DFT results

* Co2 Lu2 O7 (Fd-3m): r2SCAN shear modulus G 100 GPa, Young's modulus E 260 GPa
* C2 Cu2 Ta3 (R-3m): r2SCAN average volume per atom 12.9 Å3/atom
* LaGa3Te6 (C2/c): r2SCAN+rVV10 total magnetic moment per atom 0.00 Bohr magnetons per atom
* RuTeSe (P213), (110) surface: r2SCAN+rVV10 E_surf 1.46 J m⁻²
* C8 Hf14 Mg1 N8 Sc1 (Pm): r2SCAN average volume per atom 12.0 Å3/atom
* In1 Ir1 Sn1(331) slab (F-43m): r2SCAN+rVV10 E_surf 1.24 J m⁻²
* Sr2MgRuSi2 (P4/nmm), elements: metals: r2SCAN minimum anti-site pair energy 2.27 eV
* Cu2IBr3 (Imm2): r2SCAN average volume per atom 31.0 Å3/atom
* Cu1 Rh2 Ti1 (P42/mmc): r2SCAN total magnetic moment per atom 0.00 Bohr magnetons per atom
* In1 Ni3 Pt6 Sb6 Sn2 (Cmcm): r2SCAN calculated density 11.58 g/cc, E_hull (compound itself excluded from the hull) 14 meV atom⁻¹, cohesive energy Ec 4.47 eV/atom, total density of states (TDOS) at EF 0.41 per eV per atom
* CsYSe2 (R-3m): r2SCAN+rVV10 average volume per atom 32.0 Å3/atom
* Au2 Nb3 Pd2 Pt5 (Cm): r2SCAN formation energy per atom -0.54 eV/atom